According to r2SCAN ΔSCF on r2SCAN+rVV10 geometries, a surface Ru atom (bonded to 6 Al and 4 Ru, and to C of the adsorbate; 0.2 Å above the adsorbate-free surface's top heavy atom) beside reacted CF3 (split into CF (on Ru) and 2 × F (on Al and Ru)) on clean RuAl(110) surface (adsorbate coverage of 1.00 per nm²) (remark: its lab check passed, but had no case like this; its calibration, in a metal, may not carry over; other products may be lower) has a core-level Ru 3d5/2 binding energy (from the Fermi level, calibrated to one measured line) of 279.93 eV.
At the r2SCAN ΔSCF on r2SCAN+rVV10 geometries level, a surface Al atom (bonded to 5 O; 1.4 Å below the adsorbate-free surface's top heavy atom) beside the adsorbed product of the step O-H* + MoF6 → O-MoF5* + HF on hydroxylated α-Al2O3(0001), with 15.3 bridging OH per nm² (coverage 0.73 per nm²) (remark: its lab check passed, but had no case like this; the product may have lower forms) shows a core-level Al 2p3/2 binding-energy shift (relative to the substrate's own line) of 0.57 eV, an initial-state part of the Al 2p3/2 shift (relative to the substrate's own line) of 0.39 eV and a final-state (screening) part of the Al 2p3/2 shift (relative to the substrate's own line) of 0.18 eV.
At the r2SCAN level, a Ga atom (bonded to 4 O; to 5 O without the defect; 2.23 Å from the defect) at an O vacancy holding two H (charge 0; as two H on metals; the missing O was bonded to 2 Ga and 1 Zn; nearest metals Zn at 1.8 Å, Ga at 2.0 Å, Ga at 2.2 Å, In at 3.6 Å and Zn at 3.7 Å) in amorphous InGaZnO₄ quenched at 270 K/ps (remark: such values missed their lab check; a learned potential made the glass; includes a lasting rearrangement of the glass) shows a quadrupole coupling C_Q of ⁷¹Ga of 29.1 MHz and a field-gradient asymmetry η of 0.74.
According to B2GP-PLYP-D3(BJ)//ωB97X-D3(BJ), gaseous ZnMe2(py) (name: dimethyl(pyridine)zinc) (remark: not checked against measurements) has a vertical ionization energy of 8.33 eV, an adiabatic ionization energy of 7.31 eV, an adiabatic electron affinity of 0.29 eV and an anion vertical detachment energy of 0.56 eV.
At the HSE06 level, SrZn5 (space group Pnma) (r2SCAN structure, axes b < c < a) shows a product ρλ of resistivity and mean free path (constant mean free path, along a) of 20.4 ×10⁻¹⁶ Ω m², a product ρλ of resistivity and mean free path (constant mean free path, along b) of 19.4 ×10⁻¹⁶ Ω m², a product ρλ of resistivity and mean free path (constant mean free path, along c) of 19.3 ×10⁻¹⁶ Ω m² and a product ρλ of resistivity and mean free path (constant mean free path, from the conductivity's mean over directions) of 19.7 ×10⁻¹⁶ Ω m².
At the ωB97X-D3(BJ) level, the protolytic elimination of HCl from SnCl₄ + N₂H₄ to form Sn(NH₂NH)Cl₃ in the gas phase shows a reaction entropy at 298 K and 1 bar of 6.3 J/(mol K) and a zero-point contribution to the reaction enthalpy of -13.0 kJ/mol.
According to ωB97X-D3(BJ), gaseous HfF(NH2)⁺ (doublet, cation of: amidofluorohafnium) has a Hf-F distance of 1.841 Å, a Hf-N distance of 1.941 Å and a F-Hf-N angle of 106 degrees.
At the r2SCAN-D4/SMD//B3LYP-D4 level, Ge–O bond cleavage in GeCl(OH)₂-OGeH₃ (a cluster model of GeO₂) by HF together with H₃O⁺ in aqueous solution (3 more waters included explicitly, 1 mol dm⁻³ etchant with its components already associated, proceeds associatively) (remark: this method missed its lab check; the change with temperature is unreliable) shows a log10 of the Eyring rate per bond in s⁻¹ (80 °C, 1 mol/L of preassociated etchant) of 5.9.
According to ωB97M-V//ωB97X-D3(BJ), OH⁺ formation by elimination of neutral ZrF₂(OH) from gas-phase ZrF₂(OH)₂⁺ (remark: not checked against measurements) has a dissociation energy at 0 K of 7.19 eV.
According to transition-state theory on ωB97M-V//r2SCAN+rVV10, the reaction N-H* + Ru(tmm)(CO)3 → N-Ru(CO)3(tmm·H)* (Ru(tmm)(CO)3 = tricarbonyl(trimethylenemethane)ruthenium) at a full inhibitor layer of butanal (bound by butanal → C4H8O*; 0.9 per nm²) on amorphous Si3N4 with 4.3 NH2 and 4.3 NH per nm² (1.16 nm² cell, gas at 10 Pa) (remark: not checked against measurements; from a constrained structure, not a true saddle; its edge-sharing tetrahedra may be unusually reactive; one patch of a glass that a learned potential made; the slab has a lower form; the true top may be higher; with estimated vibrations) has a Arrhenius activation energy of the reaction from the adsorbed state (250 °C) of 1.12 eV, a log10 of the rate constant of the reaction from the adsorbed state in s⁻¹ (250 °C) of 2.4, a log10 of the reverse rate constant in s⁻¹ (250 °C) of 5.5 and a log10 of the forward rate per site in s⁻¹, ignoring the reverse reaction (250 °C) of -4.1.
At the ωB97M-V//ωB97X-D3(BJ) level, the gas-phase dissociative ionization e⁻ + Si(allyl)Me3 → SiMe3⁺ + allyl + 2 e⁻ (remark: not checked against measurements) shows a thermochemical threshold energy at 0 K of 9.39 eV.
At the ωB97M-V/SMD//B3LYP-D4 level, the first intermediate in the aqueous cleavage of the Si-Si bond of Si(SiH3)F2-SiH3 (a cluster model of silicon) by HF2⁻ (3 further explicit waters, etchant at 1 mol/L, associative path; at this point: adduct) shows a Si-Si Wiberg bond order (bond to the leaving group) of 0.92, an intrinsic atomic orbital charge on the central Si of 1.22 e and an intrinsic atomic orbital charge on the leaving Si of 0.32 e.
At the r2SCAN-D4/SMD//B3LYP-D4 level, the aq. reaction yielding NH₃ + P(O)(OH)₂(OGe(OH)₃) from H₃PO₄ + Ge(OH)₃(NH₂) (undissociated species, c = 1 mol/L, pure H2O as implicit solvent only) (remark: checked against only a few measurements) shows a Gibbs energy of reaction at 25 °C of -18.9 kJ/mol.
According to r2SCAN, N at the Σ9 (221)[11̄0] symmetric tilt grain boundary in fcc Rh (interstitial segregant, 1.15 atoms/nm² of boundary) has a shortest N-Rh distance of 1.99 Å, a Bader charge of the N solute of -0.84 e and an expansion normal to the boundary, relative to the clean one of 0.05 Å.
At the DD-r2SCAN level, Rhᵢ in monoclinic HfO₂ (space group P2₁/c, #14) (spin state with total moment 0 μB for defect charge +3 and 1 μB for defect charge +2) (remark: a lower electronic state was found; the host also self-traps holes; such barriers missed their lab check, and real ones can be far lower) shows a classical capture barrier from the configuration-coordinate curves (hole capture at charge +2) of 0.00 eV and a Marcus capture barrier (hole capture at charge +2) of 0.02 eV.
At the scalar-relativistic PBE0 level, a free pair of neutral germanium and antimony atoms (lowest-energy state found, with respect to the isolated atoms) (remark: not checked against measurements) shows an interaction energy (2.2 Å apart) of -2.186 eV.
At the r2SCAN+rVV10 level, one NO molecule in compacted amorphous SiO₂ (diffusion bottleneck in a single cell, Si8O8 ring, centred 1.93 Å from the closest atom of the pristine glass, closest O···O contact 2.39 Å) (remark: the glass is a bond-switching model; the search can miss sites where the gas takes an electron or reacts) shows a length of the hop over the barrier of 3.7 Å, a largest net move of an atom of the glass in the hop over the barrier of 0.3 Å, a barrier of that single hop from its shallower side (at coarser settings) of 0.38 eV and a barrier of that single hop from its deeper side (at coarser settings) of 0.89 eV.
At the ωB97M-V/SMD//B3LYP-D4 with 12 explicit outer waters level, aqueous [Zn(C7H5O2)(H2O)5]⁺ (octahedral, singlet, ligand bound by 1 carboxyl O; ligand, in any protonation state: benzoate) shows a total intrinsic atomic orbital charge on the outer waters of 0.38 e.
At the HSE06 level, the V_Zr-Ta_Zr complex in baddeleyite (ZrO₂) (ground-state configuration along the migration path) (remark: a rival form or path lies close; not checked against measurements) shows a relaxation volume (charge -3, Fermi level at the valence band top) of 2.1 Å³ and a relaxation volume (charge -3, Fermi level at the conduction band bottom) of 3.8 Å³.
At the r2SCAN level, Mo_Al in TiAl₃ (space group I4/mmm, #139) (lowest-energy inequivalent site, rich limits bounded by the elemental phases or spontaneous vacancy formation, competing compounds not considered) (remark: not checked against measurements) shows a solution energy (Ti-rich, Mo from bulk Mo) of 0.34 eV and a solution energy (Al-rich, Mo from bulk Mo) of 0.92 eV.
At the HSE06 level, Alᵢ in hexagonal BN (remark: this charge state isn't settled) shows a distance from the Al atom to its nearest neighbour, N (charge -2) of 1.86 Å.
According to r2SCAN-D4//ωB97X-D3(BJ), gas-phase TaCl₄I fragmenting into TaCl₃I and atomic chlorine (remark: not checked against measurements) has a bond dissociation energy at 0 K of 3.72 eV.
According to ωB97M-V/SMD//B3LYP-D4, Si–H bond cleavage in the silicon cluster model SiH(SiH₃)₂-H by OH⁻ in aqueous solution (associative attack at 1 molar etchant, with 4 more water molecules included explicitly) (remark: this method missed its lab check) has a gas-phase electronic part of the Gibbs energy barrier at 25 °C of -33.5 kJ/mol, a continuum solvation part of the Gibbs energy barrier at 25 °C of 44.1 kJ/mol, a zero-point part of the Gibbs energy barrier at 25 °C of 5.7 kJ/mol, a thermal enthalpy part of the Gibbs energy barrier at 25 °C of -1.9 kJ/mol and an entropic (-TΔS) part of the Gibbs energy barrier at 25 °C of 54.9 kJ/mol.
According to r2SCAN + Boltzmann transport with a constant mean free path, Y₂C₃ (space group I4̄3d, #220) (cell and coordinates from the r²SCAN meta-GGA) (remark: this method missed its lab check; the bands' parts of the mean Hall coefficient nearly cancel, so unequal scattering could change even its sign) has an apparent carrier density from the size of the mean Hall coefficient at 295 K of 0.516 ×10²² cm⁻³ and a Hall mobility at 295 K per nm of mean free path of 2.19 cm²/(V s).